DFT results

Compound  Symmetry  System  Functional  Remark  Surface energy per unit area [J/m^2]
Cd2SSe  P4/mmm  (110) surface, 11.1 Å film  PET-MAD-S 1.6 (machine-learned potential)  -  0.30
zinc-blende aluminum arsenide  -  (110) surface, 4.1 Å slab  LAK  doubtful: it includes the strain energy of another functional's geometry  0.70